First-principles data

Crystal; Space group; System; Functional; Strain averaged over the two transverse directions [%]
tetragonal Si2C3; No. 119; +1.2% axial strain in the [001] direction; DFT-r2SCAN; -0.268
rhombohedral ordered HgS0.5Te0.5; No. 160; +0.75% axial strain in the [11-20] direction; DFT (LDA); -0.284
trigonal Mg3SSeTe; No. 156; -0.5% axial strain in the [11-20] direction; DFT-PBE; 0.160
WMoGe2Si2; P4mm; -0.5% uniaxial strain along [110]; DFT-PBE; 0.075
tetragonal ordered Hf0.5Zr0.5O2; No. 115; -3% axial strain in the [001] direction; DFT-PBEsol; 0.358
rhombohedral RhCo; No. 166; +1.6% axial strain in the [0001] direction; DFT-PBEsol; -0.271
rhombohedral ordered ZnSn0.5Ge0.5O3; No. 146; +1% axial strain in the [0001] direction; DFT (LDA); -0.222
A-gadolinium sesquioxide; -; -3% axial strain in the [1-100] direction; DFT-PBEsol; 1.404
hexagonal Zr3Fe4Sb2; No. 189; +1.5% axial strain in the [11-20] direction; DFT-PBEsol; -0.457
trigonal Co2NiCu2; No. 156; +1.5% axial strain in the [0001] direction; DFT-PBEsol; -0.322
tetragonal indium(II) sulfide; No. 140; +0.75% axial strain in the [001] direction; DFT-PBE; -0.173
TlPO3; P-421c; -1% uniaxial strain along [001]; DFT-PBEsol; 0.314
BaSrTi2O6; P4/mmm; -1% uniaxial strain along [001]; DFT-PBEsol; 0.254
tetragonal HfSnGe2O8; No. 82; -1.6% axial strain in the [001] direction; DFT-PBEsol; 0.380
trigonal ordered W0.375Mo0.625N; No. 164; -1% axial strain in the [1-100] direction; DFT-r2SCAN; 0.249
rhombohedral copper(I) gallium oxide; No. 160; -0.5% axial strain in the [1-100] direction; DFT-PBEsol; 0.224
rhombohedral TiRuO3; No. 161; +2% axial strain in the [0001] direction; DFT-r2SCAN; -0.968
tetragonal ordered Ga0.6Al0.4As0.6Sb0.4; No. 119; -0.75% axial strain in the [110] direction; DFT-PBE; 0.232
Cs2MgH2F2; I4/mmm; +1.5% uniaxial strain along [001]; DFT-PBEsol; -0.186
orthorhombic ordered Ba0.5Ca0.5TiO3; No. 44; -3% axial strain in the [100] direction; DFT-PBE; 0.454
tetragonal Ta2NbCo9; No. 123; +0.75% axial strain in the [110] direction; DFT-PBE; -0.186
YSc4GaN6; P4mm; -1% uniaxial strain along [001]; DFT-PBEsol; 0.269
tetragonal TiCoGa5; No. 123; +2% axial strain in the [001] direction; DFT-PBE; -0.599
rhombohedral Ga5N2P2As; No. 160; +2% axial strain in the [0001] direction; DFT-PBE; -0.414